Ca3Al2Ge2 (Immm), r2SCAN structure, axes a < b < c by PBEsol + Boltzmann transport with a constant mean free path (remark: the same calculation in r2SCAN missed its lab check; a component's sign depends on the scattering that is assumed; so anisotropic that a polycrystal's value can lie far from the mean) → ordinary RH at 295 K (H ∥ a, low-field limit, negative if electron-like) 2.19 ×10⁻¹⁰ m³/C, ordinary Hall coefficient R0 at 295 K in a weak field parallel to b (negative for electron-like carriers) 0.128 ×10⁻¹⁰ m³/C, low-field ordinary Hall coefficient RH at 295 K for B ∥ c 4.41 ×10⁻¹⁰ m³/C, direction-averaged ordinary low-field Hall coefficient RH at 295 K (negative for electrons) 2.24 ×10⁻¹⁰ m³/C
bcc Mo(211) with a single H adatom per supercell, slab supercell with a 146 Å² surface area per side by PBEsol + Boltzmann transport (remark: the same calculation in r2SCAN missed its lab check) → complement of the specularity parameter, 1 - p (0 for specular scattering) 0.491, dρ/d(1/t) per surface in the thick-film limit, averaged over transport directions 5.47 μΩ cm nm, (ρ_film − ρ0)·t/2 for a thick film with two identical surfaces, j ∥ [1-1-1] 4.55 μΩ cm nm, (ρ_film − ρ0)·t/2 for a thick film with two identical surfaces, j ∥ [01-1] 6.39 μΩ cm nm, diffuse surface scattering cross section per defect 9.4 Å², defect contribution to resistivity times film thickness, relative to the clean surface and normalized to 1 defect/nm² 1.04 μΩ cm nm
dissociative (e,2e) ionization of gas-phase CF3OCHF2 to CF3⁺ and neutral CHF2O, parent molecule: difluoromethyl trifluoromethyl ether by CCSD(T)//ωB97X-D3(BJ) → 0 K thermochemical threshold energy 13.54 eV
gas-phase protolysis MoOCl4 + (CH3)2NNH2 → MoO(CH3N(CH3)NH)Cl3 + HCl by PBE0-D3(BJ)//ωB97X-D3(BJ) (remark: the same calculation in ωB97M-V missed its lab check on activation energies) → activation enthalpy at 298 K relative to the separated reactants on the singlet surface -51.1 kJ mol⁻¹